{"compound": "amorphous Al2O3 between W(110) electrodes", "system": "model's 4 W atoms bonded to eight W and one O in the electrode in a stack", "method": "PBEsol on r2SCAN geometries", "remark": "atoms' shifts narrowly missed their lab check; one small model of the interface; the stack has a lower, rebuilt form", "mean initial-state W 4f binding-energy shift (relative to the mean line inside the electrode) [eV]": -0.02, "lowest initial-state W 4f binding-energy shift (relative to the mean line inside the electrode) [eV]": -0.14, "highest initial-state W 4f binding-energy shift (relative to the mean line inside the electrode) [eV]": 0.14}